Simulation summary

At the r²SCAN level, orthorhombic Mg₆Au₅In (Immm) shows a ħω_p of 7.59 eV, a √⟨v_F²⟩ of 12.2 ×10⁵ m/s, an electrical resistivity times electron MFP of 10.7 ×10⁻¹⁶ Ω m², a minimum plasma energy ħω_p of 7.14 eV, a maximum plasma frequency of 7.94 eV and an electrical resistivity times electron mean free path (ρ·λ) for transport along the best axis of 9.70 ×10⁻¹⁶ Ω m². According to r²SCAN, rhombohedral Ca₄Ga₃ (R-3m) has a ħω_p of 2.87 eV, a √⟨v_F²⟩ of 4.49 ×10⁵ m/s, an electrical resistivity times electron MFP of 27.9 ×10⁻¹⁶ Ω m², a minimum plasma energy ħω_p of 2.53 eV, a maximum plasma frequency of 3.02 eV and an electrical resistivity times electron mean free path (ρ·λ) for transport along the best axis of 24.9 ×10⁻¹⁶ Ω m².